Computed values

At the r2SCAN level, Ba2SrMg (P4mm) shows a density of states N(E) averaged over approximately EF ± 0.4 eV of 1.290 states/eV per atom.

According to optB88-vdW, a neutral Nb vacancy (site 4 of 4) in Nb15In (Pm-3m) (32-atom cell) has a density of states N(E) averaged over approximately EF ± 0.4 eV of 1.123 states/eV per atom.

At the LDA level, a (100) slab of Al2Ga2Mn3 (thickness: approx. 8 Å, indexing: ordered cell, substitution: In for outermost Al) shows a density of states N(E) averaged over approximately EF ± 0.2 eV of 0.731 states/eV per atom, a spin polarization around the Fermi energy of -28.45 % and a maximum site-projected spin moment of 3.263 Bohr magnetons.

At the PET-MAD-S 1.6 (machine-learned potential) level, antimony substituting for molybdenum (Sb_Mo) in MoBaO3 (P6_3/mmc, #194) (on 1 of 8 sublattice sites) shows a substitution energy E_sub of 3.55 eV.

At the PBEsol level, a neutral As vacancy in InAuAs2 (C2/m) (36-atom cell) shows a density of states N(E) averaged over approximately EF ± 0.4 eV of 0.303 states/eV per atom.

According to HSE06, magnesium substituting for zinc (Mg_Zn) in ZnLiRbO2 (C2/m, #12) (on 1 of 6 sublattice sites) has a calculated width of the largest electronic gap close to EF of 3.987 eV and a calculated E_gap (HOMO-LUMO) of 3.987 eV.

According to SevenNet-l3i5 (machine-learned potential), phosphorus substituting for selenium (P_Se) (next to 3 Cr and 1 In) in CoCr4InSe8 (I-4m2, #119) (on 1 of 16 sublattice sites) has a substitution energy E_sub of 0.50 eV.

According to LDA, a (010) slab of Al2AgSrSi (Imm2, #44) (10.9 Å thick film) (remark: doubtful: it includes the strain energy of another functional's geometry) has a surface energy σ of 1.05 J/m².

According to r²SCAN-L, a (110) slab of ZnHf5 (P4/mmm, #123) (8.9 Å thick film) has a density of states N(E) averaged over approximately EF ± 0.2 eV of 1.316 states/eV per atom.

According to vdW-DF, the (001) surface of HfVO4 (P21/c) (4.9 Å film) (remark: doubtful: it includes the strain energy of another functional's geometry) has a surface energy σ of 1.13 J/m².

At the HSE06 level, a (110) slab of CoTi4Zr (P4/mmm, #123) (6.3 Å thick film) (remark: doubtful) shows a vacuum work function of 3.79 eV.

According to MS0, mercury substituting for bismuth (Hg_Bi) in Bi2Si3O9 (P6_3/m, #176) (on 1 of 4 sublattice sites) has a total magnetization of the cell of 0.999 Bohr magnetons and a maximum site-projected spin moment of 0.158 Bohr magnetons.